Calculated properties

Within HSE06 ΔSCF on r2SCAN+rVV10 geometries, an I atom (bonded to Ge of the surface) of reacted SiH2I2 (split into H3IO2Si (with H2O2 from the slab, with no bond to the surface), H (on Ge) and I (on Ge)) on Ge(100)-(2×1), with one OH and one H on each dimer, and every OH on the same side of the row (coverage 0.78 per nm²) (remark: not checked against measurements; other products may be lower) is found to have a ΔBE(I 3d5/2) vs. I bonded to Si in SiH2I2(g) of -2.25 eV. Within HSE06 ΔSCF on r2SCAN+rVV10 geometries, an I atom (bonded to 2 In of the surface) of reacted SiH2I2 (split into H2ISi (on O) and I (on In)) on bare (111) slab of bixbyite-phase In2O3 (surface coverage 0.56 nm⁻²) (remark: not checked against measurements; other products may be lower) is found to have a ΔBE(I 3d5/2) vs. I bonded to Si in SiH2I2(g) of -2.11 eV. An I atom (in H2ISi; bonded to Si, and to Ti of the surface) of the adsorbed product of the step SiH2I2 → SiH2I* + I* on bare TiN(100) (coverage 0.86 per nm²) was studied in PBEsol ΔSCF on r2SCAN+rVV10 geometries (remark: not checked against measurements; the program warned about the relaxation's electronic state; the product may have lower forms), where its BE(I 3d5/2) + Φ(adsorbate-free surface) − BE(I 3d5/2, I bonded to Si in SiH2I2 gas) equals -3.58 eV. Within r2SCAN ΔSCF on r2SCAN+rVV10 geometries, an I atom (in a molecule with no bond to the surface; bonded to Si; one of 4 alike) of intact adsorbed SiI4 on a-SiO2 functionalized with OH at 4.1 groups/nm² (surface coverage 0.69 nm⁻²) (remark: not checked against measurements; one small patch, and a learned potential made the glass; the surface is metastable, as it has a lower form) is found to have a ΔBE(I 3d5/2) vs. I bonded to Si in SiI4(g) of -0.66 eV, an initial-state component of the I 3d5/2 binding energy shift with respect to I bound to Si in gaseous SiI4 of -0.05 eV and a final-state contribution to the I 3d5/2 core-level shift relative to I bonded to Si in gas-phase SiI4 of -0.61 eV. An I atom (in H2ISi; bonded to Si; accepting an H bond from O) of reacted SiH2I2 (split into H2ISi (on Ge) and I (on Si)) on Si0.5Ge0.5(100), with OH on each dimer's Si and H on its Ge, on alternate sides of the row (coverage 0.82 per nm²) was studied in PBEsol ΔSCF on r2SCAN+rVV10 geometries (remark: not checked against measurements; one random arrangement of the alloy; other products may be lower), where its ΔBE(I 3d5/2) vs. I bonded to Si in SiH2I2(g) equals -1.94 eV. An I atom (bonded to Hf, and to Ti of the surface; one of 3 alike) of intact adsorbed HfI4 on hydroxylated anatase TiO2(001) at a terminal OH coverage of 4.7 nm⁻² (surface coverage 0.78 nm⁻²) was studied in HSE06 ΔSCF on r2SCAN+rVV10 geometries (remark: not checked against measurements; the real surface's full reconstruction is left out), where its ΔBE(I 3d5/2) vs. I bonded to Hf in HfI4(g) equals -1.52 eV. An I atom (bonded to Hf, and to Si of the surface) of intact adsorbed HfI4 on bare NiSi(010), in the setting Pnma, whose b is the shortest axis (coverage 0.89 per nm²) was studied in PBEsol ΔSCF on r2SCAN+rVV10 geometries (remark: not checked against measurements; the thin slab distorts; the surface is metastable, as it has a lower form; partly dissociated, with a bond stretched by over 18%; at best metastable, as a reacted form is lower), where its BE(I 3d5/2) + Φ(adsorbate-free surface) − BE(I 3d5/2, I bonded to Hf in HfI4 gas) equals -2.06 eV. An I atom (bonded to C, and to Zr of the surface) of intact adsorbed EtI on ZrO2(-111) (monoclinic, hydroxylated, bridging OH at 4.5 nm⁻²) (surface coverage 0.75 nm⁻²) was studied in PBEsol ΔSCF on r2SCAN+rVV10 geometries (remark: not checked against measurements), where its core-level I 3d5/2 binding-energy shift (relative to I bonded to C in gaseous EtI) equals -0.71 eV.